DFT results

Within DFT (r2SCAN), LaNiCu (space group Pmma) is found to have a R at λ = 450 nm of 53 %, a R at λ = 550 nm of 55 %, a R at λ = 633 nm of 60 % and a R at λ = 650 nm of 60 %.